DFT results

When Na₂CaSnSTe₃ (space group No. 8) (+3% (100) biaxial strain, out-of-plane dimension fixed) is calculated with r²SCAN, the static ε_r is 7.1.